LAK on r2SCAN geometries predicts that an O atom (bonded to 3 Ga; 2.02 Å from the defect) at an O vacancy (charge +2; the missing O was bonded to 3 Ga; nearest metals Ga at 1.7 Å, Ga at 2.1 Å, Ga at 2.2 Å, Ga at 2.5 Å and Ga at 3.3 Å) in amorphous ternary oxide containing indium and gallium in a mole ratio of 1 to 5 (remark: such values missed their lab check; a learned potential made the glass) has a quadrupole coupling C_Q of ¹⁷O of -2.25 MHz. binary-encounter-Bethe (BEB) theory on G0W0 levels//ωB97X-D3(BJ) gives gaseous CI (name: iodomethylidyne radical) (remark: not checked against measurements) a total electron-impact ionization cross section at 70 eV of 7.20 Å², a total electron-impact ionization cross section at 100 eV of 6.69 Å², a total electron-impact ionization cross section at 200 eV of 4.96 Å², a total electron-impact ionization cross section at 500 eV of 2.76 Å² and a total electron-impact ionization cross section at 1000 eV of 1.64 Å². ωB97M-V/C-PCM//B3LYP-D4 with no outer waters gives the aqueous-phase conversion of [TaO(C$_{2}$H$_{4}$NO$_{2}$)(OH)$_{3}$]⁻ to [TaO(C$_{2}$H$_{4}$NO$_{2}$)$_{2}$(OH)$_{2}$]⁻ by C$_{2}$H$_{5}$NO$_{2}$ with release of H$_{2}$O (ligand, in any protonation state: glycinate) (remark: not checked against measurements, and ωB97M-V/SMD's mean absolute error on binding constants is 9.3 log units) a log10 of the equilibrium constant at 25 °C of 1.8. r2SCAN on HSE06 geometries predicts that the complex formed by tantalum substituting for hafnium and aluminum substituting for hafnium in HfZrO$_{4}$ (Pc) (polar orthorhombic phase, Hf and Zr in alternate (001) planes, charge +1, spin 1/2, about C1 symmetry, nucleus: O with 1 Al at 1.95 Å, 1 Zr at 2.37 Å and 1 Hf at 2.47 Å, with the most spin) has a quadrupole coupling eQVzz/h of ¹⁷O of -11.4 MHz and a net spin on the atom (in its Voronoi cell) of 0.719 electrons. RPBE predicts that one adsorbed H atom on an Fe(100) substrate (remark: not checked against measurements) has an adsorption energy from the free atom (negative if bound) of -2.533 eV. PBEsol ΔSCF on r2SCAN+rVV10 geometries gives a Sn atom (in C6H18SbSi2Sn; bonded to Sb, and to O of the surface) of the adsorbed product of the step O-SnCl* + Sb(SiMe3)3 → O-Sn(Sb(SiMe3)2)* + SiMe3Cl (earlier: SnCl2 binds at O-H and loses Cl as HCl) on α-cristobalite SiO$_{2}$(101) with 4.9 Q³ silanols/nm² (coverage 0.61 per nm²) (remark: its lab check passed, but had no case like this; its calibration, in a metal, may not carry over; the product may have lower forms; less sure, as electrons probably drifted into a level that the hole pulls down) a core-level Sn 3d5/2 binding energy (from the vacuum level of the adsorbate-free surface, calibrated to one measured line) of 491.49 eV. LAK on r2SCAN geometries predicts that GaP (F-43m) with C on 6.25% of the P sites (1.5×10²¹ cm⁻³) (periodic array of neutral dopants, at the undoped r2SCAN lattice, no spin-orbit coupling) (remark: the same calculation in HSE06 missed its lab check) has a calculated change in the band gap (undoped host with as many holes in jellium) of 0.042 eV, an optical effective mass (undoped host with as many holes in jellium) of 0.514 m_e and a unscreened plasma energy (undoped host with as many holes in jellium) of 2.03 eV. transition-state theory with Eckart tunneling on PW6B95-D3(BJ)//ωB97X-D3(BJ) predicts that the protonolysis reaction AlCl3(g) + PH3(g) → Al(PH2)Cl2(g) + HCl(g) (remark: the same calculation in ωB97M-V missed its lab check on rates) has a log10 of the rate constant in cm³ molecule⁻¹ s⁻¹ (100 °C, high-pressure limit) of -25.3, a log10 of the rate constant in cm³ molecule⁻¹ s⁻¹ (200 °C, high-pressure limit) of -22.7, a log10 of the rate constant in cm³ molecule⁻¹ s⁻¹ (300 °C, high-pressure limit) of -20.9 and a log10 of the rate constant in cm³ molecule⁻¹ s⁻¹ (400 °C, high-pressure limit) of -19.7. HSE gives substitutional sulfur in Si (charge +1, spin 1/2, about Td symmetry, nucleus: Si with 4 Si at 2.35 to 2.36 Å, 3.86 Å from the atom with the most spin, mean of 12 alike) (remark: the isotropic part lacks core polarization) a principal ²⁹Si hyperfine value (smallest in size) of -3.22 MHz, a principal ²⁹Si hyperfine value (middle in size) of -3.44 MHz and a principal ²⁹Si hyperfine value (largest in size) of -4.62 MHz. PBEsol on HSE06 geometries predicts that the complex formed by scandium substituting for hafnium and lanthanum substituting for hafnium in monoclinic HfO$_{2}$ (charge -1, spin 1/2, about C1 symmetry, nucleus: Hf with 7 O at 2.05 to 2.22 Å, 3.05 Å from the atom with the most spin) (remark: this charge is never the stable one; the isotropic part lacks core polarization) has an isotropic ¹⁷⁷Hf hyperfine coupling a of -7.63 MHz and an axial ¹⁷⁷Hf hyperfine coupling b (A∥ = a + 2b) of -0.32 MHz. RPBE on rescaled r2SCAN geometries gives the Cu-O pair (Cu on Co's site and interstitial O) in Co (Fm-3m) (108-site supercell) (remark: not checked against measurements) a binding energy (of the most stable configuration found, positive if they attract) of 0.072 eV. rev-vdW-DF2 predicts that the band of the symmetric N-H stretch of weakly hydrogen-bonded NH2 bonded to Si (3 modes per cell) at the reacting site before the step N-H* + Ru(EtCp)(dmpd) → N-Ru(EtCp)* + Hdmpd (dmpd = 2,4-dimethylpentadienyl) on β-Si$_{3}$N$_{4}$(0001) covered with NH$_{2}$ (6.0 nm⁻²) and NH (6.0 nm⁻²) (1.5 nm² cell) (remark: not checked against measurements) has an infrared intensity (per cell, field normal to the surface) of 0.0 km/mol. r²SCAN gives a Ga atom (bonded to 4 O; 1.53 Å from the defect) at an O vacancy (charge 0; the missing O was bonded to 3 Ga; nearest metals Ga at 1.5 Å, Ga at 1.6 Å, Ga at 2.6 Å, In at 3.1 Å and Ga at 3.4 Å) in amorphous ternary oxide containing indium and gallium in a mole ratio of 1 to 2 (remark: not checked against measurements; a learned potential made the glass; with the core hole its sign may differ) an initial-state Ga 1s binding-energy shift (relative to its element's mean in the defect-free film) of -0.38 eV and an initial-state Ga 1s binding-energy shift (relative to the same atom without the defect) of -0.37 eV. PBE0-D3(BJ)/SMD//B3LYP-D4 with no outer waters gives ligand substitution in aqueous medium ([Hf(OH)$_{4}$(H$_{2}$O)$_{2}$] + C$_{9}$H$_{7}$NO ⇄ [Hf(C$_{9}$H$_{6}$NO)(OH)$_{3}$(H$_{2}$O)] + 2 H$_{2}$O) (ligand, in any protonation state: 8-hydroxyquinolinate) (remark: not checked against measurements, and ωB97M-V/SMD's mean absolute error on binding constants is 9.3 log units) a log10 of the equilibrium constant at 25 °C of 7.9. RPBE//rev-vdW-DF2 predicts that the reaction SiCl4* → SiCl3* + Cl* on Si-terminated NiSi2(111) precovered with 3.5 CH3 per nm² (1.15 nm² cell) (remark: the saddle is mainly another motion than the bond's breaking) has a reverse activation barrier from the separately adsorbed products of 1.88 eV, an energy of the transition state relative to the gas-phase reactant of 1.66 eV and an energy of the transition state less that on the clean surface, both relative to the gas of 0.38 eV. GGA-PBEsol predicts that a 3-atom Nb cluster on θ-TaN(0001), with a full layer of NH in the places of the next N (unreacted with the surface) (remark: the same calculation in r2SCAN+rVV10 missed its lab check; rests on an intact structure that is metastable against reacting with the surface; an idealized termination) has an energy of the heaped or upright form less the flat-lying form of 0.41 eV.